PET-OMat-S (machine-learned potential) run on LaAgTa2O7 [I-4m2], -3% uniaxial strain along [110] finished: E_strain = 6.260 meV atom⁻¹, axial stress under uniaxial loading (tensile positive) = -4.394 GPa
PBEsol run on ThZn4C4 [I4/m] finished: DOS within ~0.2 eV of EF = 0.760 states/eV per atom
HSE06@PBE run on ordered Mg0.75Zn0.25O [Pm-3m], +2.4% uniaxial strain along [111], other dimensions held finished: calculated E_gap = 4.0 eV
REBO (force field) run on MoS2, free-standing 2D crystal, -2.4% biaxial strain in its plane finished: lowest optical-branch frequency at the BZ center (negative for an imaginary mode) = 282.0 cm-1
LDA run on HfTiN2 [P4/mmm], on the lattice of HfZrN2 finished: average nearest-neighbor distance ⟨dNN⟩ = 2.248 angstrom, average of the 6 shortest interatomic distances from the Ti site = 2.249 angstrom
vdW-DF-cx run on PbFI, sheet, +0.75% biaxial strain in its plane finished: calculated minimum vertical band gap = 2.632 eV
PBE run on Ti2CO [R-3m] finished: average volume per atom = 10 Å^3/atom
PBEsol run on perovskite-type RbNbO3 [Amm2] finished: distance from O to its farthest first-shell neighbor = 2.005 angstrom
PBEsol run on ZrZnBr6 [R-3] finished: formation enthalpy = -1.3 eV per atom
PBE run on CrNbCN [P3m1], +1% biaxial strain in the (11-20) plane finished: DOS within ~0.2 eV of EF = 0.218 states/eV per atom, E_strain = 3.908 meV atom⁻¹, mean in-plane stress (negative in compression) = 6.574 GPa
r2SCAN run on Zn2CdMgTe4 [P-4m2] finished: average volume per atom = 31 Å^3/atom
PBEsol run on SiP2O7 [P6_3/m], -1.5% biaxial strain in the (0001) plane finished: εzz (z normal to the (0001) plane) = 0.434 %